DFT results

orthorhombic Ni14CoPt (Amm2) by optPBE-vdW => D(E) averaged from about 0.4 eV below to about 0.4 eV above E_F 1.539 states/eV per atom, spin polarisation in the vicinity of the Fermi level -62.70 %, maximum spin magnetic moment on a single atom 1.696 μ_B
monoclinic Nb2V9 (C2/m), 9 GPa by vdW-DF3-opt2 => D(E) averaged from about 0.4 eV below to about 0.4 eV above E_F 1.533 states/eV per atom
monoclinic Ga2AlHf6N3 (C2/m) by HISS+SOC => D(E) averaged from about 0.4 eV below to about 0.4 eV above E_F 0.278 states/eV per atom
Y6Ru4ZnCd (P4/mmm), -1.5% uniaxial strain along [001] by optPBE-vdW => D(E) averaged from about 0.4 eV below to about 0.4 eV above E_F 0.642 states/eV per atom